YMgAu<sub>2</sub> (Fm-3m, cubic) by DFT (PBE) → modulus of rigidity 18 GPa, tensile modulus 50 GPa
Na<sub>2</sub>SnTe<sub>2</sub> (P-3m1, trigonal) by HSEsol → magnetic moment 0.00 μB/atom
LiCrN2 (I-42d) by DFT (r2SCAN) → D<sub>calc</sub> 3.31 g/cm^3, energy above the convex hull of competing phases 128 meV per atom, crystal binding energy relative to isolated atoms 4.26 eV atom⁻¹, density of states at the Fermi level 0.23 per eV per atom
Co<sub>2</sub>SeCl<sub>2</sub> (I-4m2, tetragonal) by DFT (r2SCAN) → maximum spin polarization of the current over all directions 0.0 %, maximum altermagnetic spin splitting 0.00 eV, mean altermagnetic spin-splitting energy ⟨ΔE⟩ 0.000 eV, E(lowest non-altermagnetic order) − E(lowest altermagnetic order) -27.0 meV per magnetic atom